{"formula": "MgRh2TiO6", "sg": "R3", "xc": "r²SCAN+U", "volume [Å3/atom]": 10}
{"formula": "LaCo4Sn3Sb9 (lanthanum cobalt tin antimonide)", "sg": "No. 1", "xc": "r²SCAN+rVV10", "κL along the highest-κ direction at 300 K (r2SCAN, BTE) [W/m·K]": 4.39}
{"formula": "ordered CdSe0.25S0.75", "sg": "No. 121", "case": "(102) facet", "xc": "r²SCAN", "surface energy γ [J m-2]": 0.4}
{"formula": "F4Ga2O", "sg": "No. 14", "case": "(30-1) facet", "xc": "r²SCAN", "surface energy γ [J m-2]": 0.7}
{"formula": "Ba2TiO4 (barium titanium oxide)", "sg": "No. 42", "xc": "r²SCAN, for one domain at 0 K", "abs(d33) [pC/N]": 27.8}
{"formula": "ordered Sn0.5Ge0.5Te", "sg": "No. 26", "xc": "r²SCAN+rVV10", "κL along a at 300 K (BTE, r2SCAN) [W/m·K]": 2.77, "κph(300 K) parallel to b from the Peierls–Boltzmann equation at the r²SCAN level [W/m·K]": 1.35, "κph ∥ c (300 K, BTE, r2SCAN) [W/m·K]": 0.72, "Λ50 at 300 K (phonon BTE, r2SCAN) [nm]": 11.8, "average lattice thermal conductivity κL at 300 K without isotope scattering (Boltzmann transport equation, r2SCAN) [W/m·K]": 1.65, "four-phonon contribution to the total scattering rate of heat-carrying phonons at 300 K (BTE, r2SCAN) [%]": 17.8}
{"formula": "Cu2Ta4O11", "sg": "C2", "xc": "r²SCAN+U", "bulk modulus B0 [GPa]": 198}
{"formula": "cubic FOY", "sg": "No. 216", "case": "temperature: 300", "xc": "r²SCAN", "κL along the highest-κ direction at 300 K (r2SCAN, BTE) [W/m·K]": 13.76, "average lattice thermal conductivity κL at 300 K without isotope scattering (Boltzmann transport equation, r2SCAN) [W/m·K]": 13.76, "four-phonon contribution to the total scattering rate of heat-carrying phonons at 300 K (BTE, r2SCAN) [%]": 5.0, "Λ50 at 300 K (phonon BTE, r2SCAN) [nm]": 21.9, "κL along a at 300 K (BTE, r2SCAN) [W/m·K]": 13.76, "κph(300 K) parallel to b from the Peierls–Boltzmann equation at the r²SCAN level [W/m·K]": 13.76}